First-principles data

1. cubic Cl6Fr2InSc in Fm-3m: HSEsol theoretical band gap 3.89 eV
2. monoclinic GeLa6S2Te3 in C2/m: HISS theoretical band gap 0.00 eV
3. Ti4AuAsN2 in P-6m2: BEEF-vdW theoretical band gap 0.00 eV
4. tetragonal AgAlCdS4Zn in I-4: DFT-PBEsol theoretical band gap 1.50 eV
5. cubic AgAuMgTi in F-43m: DFT-HSE06 theoretical band gap 0.00 eV
6. hexagonal Ag2Au3In in P-6m2, (11-20) slab, thickness t = 4.4 Å: HSE12s theoretical band gap 0.00 eV
7. SrCoGe2O6 in C2/c, (001) surface, 10.5 Å film: DFT-HSE06 theoretical band gap 3.72 eV
8. Hf3NSi, thin (110)-oriented layer, thickness t ≈ 10 Å (ordered-cell indices), Zr substitution at the outermost Hf sites: DFT-HSE06 theoretical band gap 0.00 eV
9. rhombohedral ordered Mg0.5Cd0.5Se0.75Te0.25 in R3m: DFT-HSE06 theoretical band gap 1.40 eV
10. monoclinic As4BeCdSn2 in C2: PBEsol0 theoretical band gap 1.29 eV
11. Mg3Ir2CuIn3 in P-62m: HSEsol theoretical band gap 0.00 eV
12. ordered SnSe0.75S1.25, 2D form: DFT-r2SCAN theoretical band gap 1.37 eV
13. monoclinic MoS10Ta2W2 in Cm: HSE06+D3(BJ) theoretical band gap 0.00 eV
14. orthorhombic OSiZr3 in Cmcm: HSE12s theoretical band gap 0.00 eV
15. monoclinic BiTe2 in C2/m, 2D form, thickness of 3 layers: HISS theoretical band gap 1.06 eV
16. trigonal NiSe2 in P-3m1, 2D form, thickness of 3 layers: rVV10 theoretical band gap 0.00 eV
17. Ca2SnTe3 in Immm: DFT-HSE06 theoretical band gap 1.59 eV
18. orthorhombic Ga3TaV4 in Immm: DFT-HSE06 theoretical band gap 0.00 eV
19. rhombohedral F6HfMn in R-3: PBEsol+U theoretical band gap 5.03 eV
20. MgAg2SiS4 in I-42m: DFT (LDA) theoretical band gap 1.47 eV
21. monoclinic MoN2Ti3 in C2/m, (100) slab, thickness t = 8.5 Å: HSEsol theoretical band gap 0.00 eV
22. orthorhombic BiPbRu in Fdd2: SOGGA theoretical band gap 0.00 eV
23. HgAsP in R3m: HISS+SOC (remark: doubtful) theoretical band gap 0.39 eV
24. L12 TiIr3 in Pm-3m, (111) surface, 8.9 Å film: optB88-vdW theoretical band gap 0.00 eV